Calculated properties

crystal, case, method, remark, result
dissociation of adsorbed BH3 into adsorbed BH2 and H on F-precovered Mo(110) (10.7 F atoms per nm²), periodic surface cell of 1.12 square nanometres, harmonic transition-state theory on RPBE//rev-vdW-DF2, "the layer has a lower arrangement that the search missed; the layer rearranges into a higher form than its reference, and a lower one may exist; any barrier to entering the layer is left out", "base-10 logarithm of the reaction probability per incident gas molecule at 300 °C, if not blocked by the layer 0.0"
CH3CH2OH* dissociation to CH3CH2O* and H* on the Ru(0001) surface with 1.9 preadsorbed EtCp ligands per nm², periodic surface cell of 1.59 square nanometres, harmonic transition-state theory on optB88-vdW//rev-vdW-DF2, the same calculation in rev-vdW-DF2 missed its lab check on clean surfaces' barriers; any barrier to entering the layer is left out, "base-10 logarithm of the reaction probability per incident gas molecule at 300 °C, if not blocked by the layer -1.2"
CH3CH2OH(ads) → CH2CH2OH(ads) + H(ads) on Rh(111) at a CO precoverage of 9.9 nm⁻², periodic surface cell of 1.01 square nanometres, harmonic transition-state theory on RPBE//rev-vdW-DF2, any barrier to entering the layer is left out, "base-10 logarithm of the reaction probability per incident gas molecule at 300 °C, if not blocked by the layer -24.2"
elementary step *HCHO → *HCO + *H on Ir(111) in the presence of 1.9 adsorbed MeCp per nm², periodic surface cell of 1.61 square nanometres, harmonic transition-state theory on rev-vdW-DF2, this method missed its lab check on clean surfaces' barriers; any barrier to entering the layer is left out; the saddle is mainly another motion than the bond's breaking, "base-10 logarithm of the reaction probability per incident gas molecule at 300 °C, if not blocked by the layer 0.0"
AlF2I(ads) → AlFI(ads) + F(ads) on CoAl(110) with mixed Al/Co termination, -, harmonic transition-state theory on optB88-vdW//rev-vdW-DF2, the same calculation in rev-vdW-DF2 missed its lab check on barriers, log₁₀ of the surface reaction probability per collision from the gas phase at 300 °C 0.0
reaction Cu(iPr-amd)* → Cu(CH3CH(CH2)NC(CH3)NCH(CH3)CH3)* + H* on Al-terminated θ-CuAl2(001) precovered with 21.9 Cu per nm², "1.83 nm² cell, iPr-amd: N,N'-diisopropylacetamidinate", harmonic transition-state theory on RPBE//rev-vdW-DF2, "the surface itself rearranges; counts from the reactant's rearranged layer; the top may be too high, as its layer is in a higher form than the reactant's; the layer is metastable; may be too fast, as any rise to the separated fragments isn't counted", log₁₀ of the surface reaction probability per collision from the gas phase at 300 °C -0.2
the reaction Co(CO)3(NO)* → Co(CO)3* + NO* on Co/Si-terminated CoSi(100) precovered with 6.8 Cl per nm², 1.17 nm² cell, harmonic transition-state theory on r2SCAN+rVV10//rev-vdW-DF2, "the same calculation in rev-vdW-DF2 missed its lab check on clean surfaces' barriers; the surface itself rearranges; the layer rearranges into a higher form than its reference, and a lower one may exist; the slab's lower magnetic state isn't used; may be too fast, as any rise to the separated fragments isn't counted", "base-10 logarithm of the reaction probability per incident gas molecule at 300 °C, if not blocked by the layer -1.7"
SiH3N(CH3)2* dissociation into SiH2N(CH3)2* and H* on the Si-terminated (112) surface of tetragonal MoSi2 with 12.1 preadsorbed O atoms per nm², periodic surface cell of 1.24 square nanometres, harmonic transition-state theory on RPBE//rev-vdW-DF2, "the layer has a lower arrangement that the search missed; the surface itself rearranges; may include a further rebuilding of the surface; any barrier to entering the layer is left out; may be too fast, as any rise to the separated fragments isn't counted", "base-10 logarithm of the reaction probability per incident gas molecule at 300 °C, if not blocked by the layer -13.5"